Calculations on FrRbHgF₄ (space group I4mm) with r2SCAN yield a nearest neighbours (Hg–F) of 2.23 Å, a nearest neighbours (Fr–F) of 2.87 Å and a nearest neighbours (Rb–F) of 2.90 Å.
With r²SCAN+rVV10 shifted to the HSE06 gap, we obtain for K₃Pr₂AcSe₆ (space group C2/m) a refractive index at 589 nm (perpendicular to the ab plane) of 2.28, a refractive index at 589 nm (along b) of 2.45 and a refractive index at 589 nm (along a) of 2.45.
With r²SCAN+rVV10, we obtain for C₂₆H₃₄Cl₄NOPPd (space group P1) a nearest neighbours (N–Pd) of 2.04 Å and a nearest neighbours (Pd–Cl) of 2.30 Å.
Calculations on Mg₂Rh₅SiB₂ (space group P4/mbm) with r2SCAN yield a formation energy of -0.8 eV per atom.